Computed values

| Crystal | System | Functional | Remark | Result |
|---|---|---|---|---|
| a shorted capacitor of tetragonal (P4mm) BaTiO3 (001) between Cr(001) electrodes | 17 cation planes thick, ending in BaO, bcc Cr strained to fit the film, abrupt single-domain model, polarity named as it started | PBEsol on r2SCAN+rVV10 geometries | not checked against measurements; the film lost most of its polarization as it relaxed; carriers spilled into the film in r2SCAN+rVV10, so barriers and fields reflect a pinned band edge, not the interface; rough, as the potential in the film isn't linear | through-thickness electric field in the film (positive along P, negative against it) 0.0 MV/cm |
| shorted metal-ferroelectric-metal structure of Pca2_1 Hf0.5Zr0.5O2(001) with Au(111) as top and bottom electrodes | t_FE = 8 cation layers, ordered alloy, Au (FCC) strained to match the FE, single domain, abrupt metal/FE interfaces, P = 0 for cubic fluorite | LDA on r2SCAN+rVV10 geometries | not checked against measurements; an electrode reconstructed | through-thickness electric field in the film (positive along P, negative against it) -0.4 MV/cm |
| monoclinic P21/c Hf0.5Zr0.5O2 (001) film sandwiched between short-circuited W(110) electrodes | 8 cation planes thick, ordered alloy, clamped to the polar phase's lattice, twofold axis a along the polar phase's long axis, bcc W strained to fit the film, abrupt single-domain model | r2SCAN+rVV10 | not checked against measurements | through-thickness electric field in the film (absolute value) 0.0 MV/cm |
| shorted metal-ferroelectric-metal structure of Pca2_1 ZrO2(001) with Mo(110) as top and bottom electrodes | 6 cation layers thick, bcc Mo strained to match the film, single domain with abrupt interfaces, polarization relative to cubic fluorite | PBEsol on r2SCAN+rVV10 geometries | not checked against measurements; the film is so thin that its interfaces distort its middle | through-thickness electric field in the film (positive along P, negative against it) -0.8 MV/cm |
| polar o-phase (Pca21) Hf0.5Zr0.5O2(001) capacitor with NiO2-terminated LaNiO3(001) top and bottom electrodes shorted together | 8 cation planes thick, ordered alloy, cubic perovskite LaNiO3 strained to fit the film, abrupt single-domain model, polarization counted from cubic fluorite | r2SCAN+rVV10 | not checked against measurements; the electrode is strained by up to 6.2%; an electrode reconstructed; a band edge is near the Fermi level in r2SCAN+rVV10, so carriers may spill into the film | through-thickness electric field in the film (positive along P, negative against it) -2.2 MV/cm |
| a shorted capacitor of tetragonal (P42/nmc) Hf0.5Zr0.5O2 (100) between Mo(110) electrodes | 8 cation planes thick, ordered alloy, clamped to the polar phase's lattice, pseudocubic indices, fourfold axis in the plane along the polar phase's long axis, bcc Mo strained to fit the film, abrupt single-domain model | LDA on r2SCAN+rVV10 geometries | not checked against measurements | through-thickness electric field in the film (absolute value) 0.1 MV/cm |
| w-AlN(0001) parallel-plate capacitor (VN(001) plates, shorted, V = 0) | single-domain slab with 8 cation planes, VN in the NaCl structure strained to fit it, atomically abrupt interfaces | RPBE on r2SCAN+rVV10 geometries | not checked against measurements; the electrode is strained by up to 7.3%; an electrode reconstructed; sensitive to spin | through-thickness electric field in the film (positive along P, negative against it) 0.6 MV/cm |
| Pd(001)/P4mm-BaTiO3(001)/Pd(001) junction in short circuit | 17 cation planes thick, ending in BaO, fcc Pd strained to fit the film, abrupt single-domain model | PBEsol on r2SCAN+rVV10 geometries | not checked against measurements | through-thickness electric field in the film (positive along P, negative against it) -0.8 MV/cm |
| a shorted capacitor of polar (Pca21) Hf0.5Zr0.5O2 (001) between Ti-ended TiN(111) electrodes | 8 cation planes thick, ordered alloy, rock-salt TiN strained to fit the film, abrupt single-domain model, polarization counted from cubic fluorite, with Ti in place of all the outermost cations at its top interface, polarized toward the top interface | TASK on r2SCAN+rVV10 geometries | not checked against measurements; sensitive to spin; the film became distorted at an interface | through-thickness electric field in the film (positive along P, negative against it) -2.6 MV/cm |
| a shorted capacitor of wurtzite AlN (0001) between N-ended NbN(111) electrodes | 8 cation planes thick, rock-salt NbN strained to fit the film, abrupt single-domain model | LDA on r2SCAN+rVV10 geometries | not checked against measurements; an electrode reconstructed | through-thickness electric field in the film (positive along P, negative against it) -4.8 MV/cm |
| (0001)-oriented wurtzite AlN between shorted (110)-oriented tungsten electrodes | single-domain film of 6 cation layers, sharp interfaces, bcc W electrodes strained to the film lattice | RPBE on r2SCAN+rVV10 geometries | not checked against measurements; the film is so thin that its interfaces distort its middle | through-thickness electric field in the film (positive along P, negative against it) 6.9 MV/cm |
| a shorted capacitor of tetragonal (P4mm) PbTiO3 (001) between RuO2-ended SrRuO3(001) electrodes | 17 cation planes thick, ending in PbO, cubic perovskite SrRuO3 strained to fit the film, abrupt single-domain model, with Ba in place of all the outermost cations at its top interface, polarized away from the top interface | r2SCAN+rVV10 | not checked against measurements; sensitive to spin; a band edge is near the Fermi level in r2SCAN+rVV10, so carriers may spill into the film | through-thickness electric field in the film (positive along P, negative against it) -4.6 MV/cm |